First-principles data

With r2SCAN+rVV10, we obtain for glassy C$_{55}$B$_{40}$H$_5$ (2.944 g/cc) (remark: a learned potential made the glass; the glass is under strong stress; this method failed its lab check; its conductivities tend to be low) an Allen-Feldman thermal conductivity at 600 K of 2.96 W/m·K.
With r2SCAN+rVV10, we obtain for glassy Si$_{56}$C$_{44}$ (2.342 g/cc) (remark: a learned potential made the glass; this method failed its lab check; its conductivities tend to be low) an Allen-Feldman thermal conductivity at 100 K of 0.411 W/m·K, an Allen-Feldman thermal conductivity at 150 K of 0.623 W/m·K, an Allen-Feldman thermal conductivity at 200 K of 0.764 W/m·K, an Allen-Feldman thermal conductivity at 250 K of 0.858 W/m·K, an Allen-Feldman thermal conductivity at 400 K of 0.998 W/m·K and an Allen-Feldman thermal conductivity at 500 K of 1.04 W/m·K.
With r2SCAN+rVV10, we obtain for amorphous Zn80Sn20 oxide (remark: a learned potential made the glass; this method failed its lab check; its conductivities tend to be low) an Allen-Feldman thermal conductivity at 600 K of 0.871 W/m·K.
Calculations on glassy As$_5$Te$_{50}$S$_{45}$ with r2SCAN+rVV10 (remark: a learned potential made the glass; this method failed its lab check; its conductivities tend to be low) yield an Allen-Feldman thermal conductivity at 100 K of 0.128 W/m·K, an Allen-Feldman thermal conductivity at 150 K of 0.134 W/m·K, an Allen-Feldman thermal conductivity at 200 K of 0.137 W/m·K, an Allen-Feldman thermal conductivity at 250 K of 0.138 W/m·K, an Allen-Feldman thermal conductivity at 400 K of 0.139 W/m·K and an Allen-Feldman thermal conductivity at 500 K of 0.139 W/m·K.
With r2SCAN+rVV10, we obtain for amorphous Si81Al12B7 oxide (remark: a learned potential made the glass; the cells have voids; this method failed its lab check; its conductivities tend to be low) an Allen-Feldman thermal conductivity at 100 K of 0.446 W/m·K, an Allen-Feldman thermal conductivity at 150 K of 0.618 W/m·K, an Allen-Feldman thermal conductivity at 200 K of 0.738 W/m·K, an Allen-Feldman thermal conductivity at 250 K of 0.825 W/m·K, an Allen-Feldman thermal conductivity at 400 K of 0.983 W/m·K and an Allen-Feldman thermal conductivity at 500 K of 1.04 W/m·K.
Calculations on glassy Si$_{0.56}$Al$_{0.44}$O$_{1.55}$N$_{0.153}$ with r2SCAN+rVV10 (remark: a learned potential made the glass; this method failed its lab check; its conductivities tend to be low) yield an Allen-Feldman thermal conductivity at 600 K of 1.28 W/m·K.
With r2SCAN+rVV10, we obtain for glassy Sb$_{40}$Se$_{38}$S$_{22}$ (remark: a learned potential made the glass; this method failed its lab check; its conductivities tend to be low) an Allen-Feldman thermal conductivity at 100 K of 0.158 W/m·K, an Allen-Feldman thermal conductivity at 150 K of 0.171 W/m·K, an Allen-Feldman thermal conductivity at 200 K of 0.177 W/m·K, an Allen-Feldman thermal conductivity at 250 K of 0.179 W/m·K, an Allen-Feldman thermal conductivity at 400 K of 0.183 W/m·K and an Allen-Feldman thermal conductivity at 500 K of 0.184 W/m·K.
Calculations on glassy Hf$_{0.75}$Sc$_{0.2}$Si$_{0.05}$O$_{0.76}$N$_{0.76}$ with r2SCAN+rVV10 (remark: a learned potential made the glass; this method failed its lab check; its conductivities tend to be low) yield an Allen-Feldman thermal conductivity at 100 K of 0.385 W/m·K, an Allen-Feldman thermal conductivity at 150 K of 0.527 W/m·K, an Allen-Feldman thermal conductivity at 200 K of 0.638 W/m·K, an Allen-Feldman thermal conductivity at 250 K of 0.721 W/m·K, an Allen-Feldman thermal conductivity at 400 K of 0.857 W/m·K and an Allen-Feldman thermal conductivity at 500 K of 0.899 W/m·K.
Calculations on glassy C$_{42}$H$_{29}$Si$_{29}$ (2.034 g/cc) with r2SCAN+rVV10 (remark: a learned potential made the glass; this method failed its lab check; its conductivities tend to be low) yield an Allen-Feldman thermal conductivity at 100 K of 0.331 W/m·K, an Allen-Feldman thermal conductivity at 150 K of 0.501 W/m·K, an Allen-Feldman thermal conductivity at 200 K of 0.625 W/m·K, an Allen-Feldman thermal conductivity at 250 K of 0.713 W/m·K, an Allen-Feldman thermal conductivity at 400 K of 0.857 W/m·K and an Allen-Feldman thermal conductivity at 500 K of 0.903 W/m·K.
Calculations on amorphous Ta44Ti30Si21La5 oxide with r2SCAN+rVV10 (remark: a learned potential made the glass; this method failed its lab check; its conductivities tend to be low) yield an Allen-Feldman thermal conductivity at 600 K of 0.880 W/m·K.
With r2SCAN+rVV10, we obtain for amorphous Zr59Y31Ta10 oxide (remark: a learned potential made the glass; this method failed its lab check; its conductivities tend to be low) an Allen-Feldman thermal conductivity at 600 K of 1.12 W/m·K.
With r2SCAN+rVV10, we obtain for glassy Si$_{49}$C$_{40}$N$_{11}$ (2.800 g/cc) (remark: a learned potential made the glass; this method failed its lab check; its conductivities tend to be low) an Allen-Feldman thermal conductivity at 600 K of 1.70 W/m·K.
Calculations on glassy Si$_{60}$C$_{40}$ (2.417 g/cc) with r2SCAN+rVV10 (remark: a learned potential made the glass; this method failed its lab check; its conductivities tend to be low) yield an Allen-Feldman thermal conductivity at 100 K of 0.419 W/m·K, an Allen-Feldman thermal conductivity at 150 K of 0.626 W/m·K, an Allen-Feldman thermal conductivity at 200 K of 0.763 W/m·K, an Allen-Feldman thermal conductivity at 250 K of 0.852 W/m·K, an Allen-Feldman thermal conductivity at 400 K of 0.984 W/m·K and an Allen-Feldman thermal conductivity at 500 K of 1.02 W/m·K.
With r2SCAN+rVV10, we obtain for glassy Ge$_{35}$Sb$_{15}$S$_{50}$ (remark: a learned potential made the glass; this method failed its lab check; its conductivities tend to be low) an Allen-Feldman thermal conductivity at 600 K of 0.205 W/m·K.
Calculations on glassy Si$_{81}$N$_{12}$O$_7$ (2.475 g/cc) with r2SCAN+rVV10 (remark: a learned potential made the glass; this method failed its lab check; its conductivities tend to be low) yield an Allen-Feldman thermal conductivity at 100 K of 0.432 W/m·K, an Allen-Feldman thermal conductivity at 150 K of 0.584 W/m·K, an Allen-Feldman thermal conductivity at 200 K of 0.674 W/m·K, an Allen-Feldman thermal conductivity at 250 K of 0.728 W/m·K, an Allen-Feldman thermal conductivity at 400 K of 0.801 W/m·K and an Allen-Feldman thermal conductivity at 500 K of 0.820 W/m·K.
With r2SCAN+rVV10, we obtain for amorphous Ge13Ga7Te80 (remark: a learned potential made the glass; this method failed its lab check; its conductivities tend to be low) an Allen-Feldman thermal conductivity at 600 K of 0.125 W/m·K.
Calculations on glassy Sb$_{53}$Te$_{47}$ with r2SCAN+rVV10 (remark: a learned potential made the glass; this method failed its lab check; its conductivities tend to be low) yield an Allen-Feldman thermal conductivity at 100 K of 0.152 W/m·K, an Allen-Feldman thermal conductivity at 150 K of 0.158 W/m·K, an Allen-Feldman thermal conductivity at 200 K of 0.161 W/m·K, an Allen-Feldman thermal conductivity at 250 K of 0.162 W/m·K, an Allen-Feldman thermal conductivity at 400 K of 0.163 W/m·K and an Allen-Feldman thermal conductivity at 500 K of 0.163 W/m·K.
With r2SCAN+rVV10, we obtain for glassy Ge$_{37}$Sb$_5$Se$_{58}$ (remark: a learned potential made the glass; this method failed its lab check; its conductivities tend to be low) an Allen-Feldman thermal conductivity at 100 K of 0.150 W/m·K, an Allen-Feldman thermal conductivity at 150 K of 0.160 W/m·K, an Allen-Feldman thermal conductivity at 200 K of 0.165 W/m·K, an Allen-Feldman thermal conductivity at 250 K of 0.167 W/m·K, an Allen-Feldman thermal conductivity at 400 K of 0.169 W/m·K and an Allen-Feldman thermal conductivity at 500 K of 0.170 W/m·K.
Calculations on glassy Si$_{87}$O$_7$C$_6$ (2.470 g/cc) with r2SCAN+rVV10 (remark: a learned potential made the glass; this method failed its lab check; its conductivities tend to be low) yield an Allen-Feldman thermal conductivity at 600 K of 0.796 W/m·K.
Calculations on glassy 31.2In$_2$O$_3$-25Ga$_2$O$_3$-43.8ZnO (mol%) with r2SCAN+rVV10 (remark: a learned potential made the glass; this method failed its lab check; its conductivities tend to be low) yield an Allen-Feldman thermal conductivity at 100 K of 0.457 W/m·K, an Allen-Feldman thermal conductivity at 150 K of 0.597 W/m·K, an Allen-Feldman thermal conductivity at 200 K of 0.692 W/m·K, an Allen-Feldman thermal conductivity at 250 K of 0.757 W/m·K, an Allen-Feldman thermal conductivity at 400 K of 0.855 W/m·K and an Allen-Feldman thermal conductivity at 500 K of 0.884 W/m·K.
With r2SCAN+rVV10, we obtain for glassy 59.5HfO$_2$–32.4TiO$_2$–8.1Y$_2$O$_3$ (mol%) (remark: a learned potential made the glass; this method failed its lab check; its conductivities tend to be low) an Allen-Feldman thermal conductivity at 600 K of 1.03 W/m·K.
Calculations on glassy 43.4Al$_2$O$_3$–45TiO$_2$–11.6Sc$_2$O$_3$ (mol%) with r2SCAN+rVV10 (remark: a learned potential made the glass; this method failed its lab check; its conductivities tend to be low) yield an Allen-Feldman thermal conductivity at 100 K of 0.541 W/m·K, an Allen-Feldman thermal conductivity at 150 K of 0.833 W/m·K, an Allen-Feldman thermal conductivity at 200 K of 1.05 W/m·K, an Allen-Feldman thermal conductivity at 250 K of 1.21 W/m·K, an Allen-Feldman thermal conductivity at 400 K of 1.48 W/m·K and an Allen-Feldman thermal conductivity at 500 K of 1.56 W/m·K.
Calculations on glassy 67.1SiO$_2$–15.5Al$_2$O$_3$–8.7B$_2$O$_3$–8.7TiO$_2$ (mol%) with r2SCAN+rVV10 (remark: a learned potential made the glass; this method failed its lab check; its conductivities tend to be low) yield an Allen-Feldman thermal conductivity at 100 K of 0.426 W/m·K, an Allen-Feldman thermal conductivity at 150 K of 0.593 W/m·K, an Allen-Feldman thermal conductivity at 200 K of 0.710 W/m·K, an Allen-Feldman thermal conductivity at 250 K of 0.794 W/m·K, an Allen-Feldman thermal conductivity at 400 K of 0.942 W/m·K and an Allen-Feldman thermal conductivity at 500 K of 0.995 W/m·K.
With r2SCAN+rVV10, we obtain for glassy 40.8Al$_2$O$_3$–31SrO–28.2HfO$_2$ (mol%) (remark: a learned potential made the glass; this method failed its lab check; its conductivities tend to be low) an Allen-Feldman thermal conductivity at 600 K of 0.963 W/m·K.